Computed values

Within r2SCAN+rVV10, a substrate-free cubic CeO2 film (Fm-3m fluorite phase, (110) orientation, 8 cation layers) (with 2 HF taken up on each face per 42 Å² cell) (remark: not checked against measurements) is found to have a surface stress f_xx (x along the 5.43 Å cell edge, tensile > 0) of -0.66 N/m, a transverse surface stress (90° to the 5.43 Å cell axis, tensile > 0) of 1.27 N/m and a shear surface stress along the 5.43 Å cell edge (absolute value) of 0.01 N/m.